According to r2SCAN, interstitial Cl near the interface of SiO2 on Si3N4 (2.5 Å into the amorphous SiO2 from interface 2, bonded to 1 N at charge +1, bonded to 1 Si at charge -1, Fermi level at the VBM of amorphous Si3N4, against Cl2 molecules) (remark: one site in one model; its depth differs with its charge; not checked against measurements) has a formation energy (charge +1) of 2.26 eV.
At the r²SCAN+rVV10//rev-vdW-DF2 level, the reaction Mo(C6H6)2(g) + 3 SiH2Cl2(g) → MoSi2(s) + 2 C6H6(g) + SiCl2(g) + H2(g) + 4 HCl(g) (remark: this method missed its lab check, putting depositions too far uphill) shows an electronic reaction energy of 1.78 eV, a reaction free energy with each gas at 1 bar (200 °C) of -0.84 eV, a reaction free energy with each gas at 1 bar (300 °C) of -1.36 eV and a reaction free energy with each gas at 1 bar (400 °C) of -1.87 eV.